InGaPAs in P3m1 | LDA | calculated occupied-unoccupied gap 0.039 eV
SrSi2 in P4332 | PBEsol | calculated occupied-unoccupied gap 0.016 eV
alpha2-Ti3Ga | r²SCAN+rVV10 | calculated occupied-unoccupied gap 0.000 eV
ordered Sn0.1875Ge0.5625Si0.25 in P3m1 | PBEsol | calculated occupied-unoccupied gap 0.000 eV
Ga6As5Sb in R3 | PBEsol | calculated occupied-unoccupied gap 0.098 eV
CdCl2-type NiI2 in R-3m, neutral Li interstitial, 24-atom cell | rev-vdW-DF2 | calculated occupied-unoccupied gap 0.000 eV
ordered Cd0.125Zn0.875S in P3m1, P_S (site 3 of 8), 12.5% P-doped | PBE | calculated occupied-unoccupied gap 0.000 eV
RhF3 in R-3c, V_F^0, cell size N_atoms = 32 | PBE | calculated occupied-unoccupied gap 0.000 eV
GaAlN2 in P3m1, neutral Al interstitial, 36-atom cell | PBE0@PBE | calculated occupied-unoccupied gap 1.734 eV | net spin magnetic moment per cell 1 Bohr magnetons | largest single-site spin moment (m_max) 0.158 Bohr magnetons
YRh3C in Pm-3m, V_Y^0, cell size N_atoms = 40 | r2SCAN | calculated occupied-unoccupied gap 0.000 eV
InGaAl3As5 in R3m, Ge substituting for Al (site 3 of 3), 1 in 12 | PBE+D3(BJ) | calculated occupied-unoccupied gap 0.000 eV
CdSiN2 in R3m, Ag_Cd, 1 out of 7 | r²SCAN+rVV10 | calculated occupied-unoccupied gap 0.000 eV
SnSSe in P-3m1, Ta_Sn, -0.8% biaxial strain in the (0001) plane (indexed on the ordered cell), 25% Ta doping | HSE06 | calculated occupied-unoccupied gap 0.000 eV
InB5N6 in Cm, C_N (site 4 of 4), 5.56% C-doped | HSE06@PBE | calculated occupied-unoccupied gap 1.423 eV | net spin magnetic moment per cell 1 Bohr magnetons | largest single-site spin moment (m_max) 0.197 Bohr magnetons
ordered Zn0.5Hg0.5Se0.5Te0.5 in R3m, Te_Se^0, cell size N_atoms = 28 | PBE | calculated occupied-unoccupied gap 0.000 eV
ordered GeTe0.25Se0.75 in R3m, V_Ge^0 (3-fold site), cell size N_atoms = 32 | PW91 | calculated occupied-unoccupied gap 0.000 eV
ordered MoS1.75Se0.25 in P3m1, Br_S (site 5 of 7), 3.57% Br-doped | HSEsol | calculated occupied-unoccupied gap 0.000 eV | net spin magnetic moment per cell 1 Bohr magnetons | largest single-site spin moment (m_max) 0.314 Bohr magnetons
CdSnPSb in R3m, Se_P, 1 out of 7 | LDA | calculated occupied-unoccupied gap 0.000 eV
ordered Hg0.5Cd0.5S0.5Te0.5 in P-4m2 | revPBE+D3(BJ) | calculated occupied-unoccupied gap 0.000 eV
ordered Sc0.25In0.5Ga0.25N in P3m1, V_In^0 (site 1 of 2), cell size N_atoms = 32 | PBE0 | calculated occupied-unoccupied gap 0.983 eV | net spin magnetic moment per cell 3 Bohr magnetons | largest single-site spin moment (m_max) 0.583 Bohr magnetons
Cu2GeSe3 in Cc | LDA | calculated occupied-unoccupied gap 0.069 eV
ordered W0.5Mo0.5S1.5Te0.5 in P3m1 | LDA | calculated occupied-unoccupied gap 0.195 eV
In3Al2P2As3 in Cm, neutral In-on-P antisite (next to 1 Al and 3 In), 30-atom cell | PBE (remark: doubtful: the moment doesn't fit the electron count, so bands are partly filled on this k-mesh) | calculated occupied-unoccupied gap 0.000 eV
ordered KAgSi0.5Ge0.5O3 in C2, Ni_Ag (site 2 of 2), 1 out of 6 | r2SCAN | calculated occupied-unoccupied gap 0.146 eV
Zr3N4 in I41/amd, Si substituting for N, 1 in 16 | r²SCAN+D3(BJ)-ATM | calculated occupied-unoccupied gap 0.000 eV
Ga5N2As3 in Cm, neutral He interstitial, 30-atom cell | r2SCAN | calculated occupied-unoccupied gap 0.000 eV
Si3GeSn2 in Imm2, Co substituting for Si (next to 4 Sn), 1 in 15 | PBEsol (remark: doubtful: the moment doesn't fit the electron count, so bands are partly filled on this k-mesh) | calculated occupied-unoccupied gap 0.000 eV
stannite Cu2HgGeS4, Ga_Hg, 1 out of 4 | r2SCAN | calculated occupied-unoccupied gap 0.000 eV
Cd4ZnSe4Te in Cm, neutral Cd vacancy (site 1 of 4), 30-atom cell | AM05 | calculated occupied-unoccupied gap 0.000 eV
Cd2AsBr in R3m, In_Cd (3-fold site), 1 out of 14 | PBE+D4 | calculated occupied-unoccupied gap 0.000 eV
Sn4GeSi7 in Pm, V_Sn^0 (site 3 of 4), cell size N_atoms = 24 | PBEsol | calculated occupied-unoccupied gap 0.000 eV
Zr3Ni3Sb4 in I-43d, V_Ni^0, cell size N_atoms = 40 | LDA | calculated occupied-unoccupied gap 0.196 eV